Simulation summary

We ran GGA-PBEsol on N4TaV2Zr (space group Pmm2, No. 25) and found that its cell volume per atom is 10 Å3/atom.
When CGaMg3 (space group Pm-3m, No. 221) is calculated with HSE, the cell volume per atom is 17 Å3/atom.
We ran GGA-PBEsol on IMgNSr (space group P-6m2, No. 187) and found that its cell volume per atom is 21 Å3/atom.
We ran MACE-MPA-0 (machine-learned potential) on BiInO7Y2 (space group Ama2, No. 40) and found that its cell volume per atom is 14 Å3/atom.